Computed values

## BaCaPb (space group Pnma)
r2SCAN results
net magnetic moment μ: 0.0 Bohr magnetons per atom

## InGa3O6 (space group Cm)
r2SCANh results
remark: without LO-TO splitting
ω_max(Γ): 784 cm⁻¹

## In3AsS3 (space group R3m)
r2SCAN+rVV10 results
bulk elastic modulus: 22 GPa

## CdSc2S4 (space group Fd-3m), (100) surface
r2SCAN results
surface energy σ: 0.7 J m-2

## V2MoRe (space group Fm-3m)
r2SCAN results
formation energy: -0.3 eV atom⁻¹

## Y2Ir9B6 (space group P6/mmm)
r2SCAN results
net magnetic moment μ: 0.0 Bohr magnetons per atom

## Ti5Nb3(104) (space group P4/mmm)
r2SCAN results
work function φ: 4.4 eV

## double perovskite Ba2ScSbO6
HSE06 results
lattice thermal conductivity κa at 300 K (Boltzmann transport, HSE06 hybrid functional): 8.33 W m⁻¹ K⁻¹
κL along b at 300 K (BTE, HSE06): 8.33 W m⁻¹ K⁻¹
lattice thermal cond. κ_latt ∥ c (T = 300 K, HSE06, Boltzmann eq.): 8.33 W m⁻¹ K⁻¹
cutoff MFP giving half of the total lattice thermal conductivity at 300 K by the BTE with the HSE06 hybrid functional: 52.5 nm
κL,avg (300 K, isotopically pure, BTE, HSE06): 8.37 W m⁻¹ K⁻¹
relative contribution of four-phonon processes to the scattering of heat-carrying modes at 300 K, from the Boltzmann transport equation with HSE06: 8.0 %

## SmMn2O5 mullite
r2SCAN results
cell volume per atom: 11 A^3/atom

## Sr2Ti3O8 (space group C2/m)
HSE06 results
theoretical lowest direct bandgap: 3.58 eV

## Na3AgO2 (space group Ibam)
HSE06 results
theoretical energy gap: 2.3 eV

## AgInSeS (space group Cc)
r2SCAN+rVV10, at 300 K with vibrations results
r2SCAN volume at 300 K including vibrational effects: 25.88 A^3/atom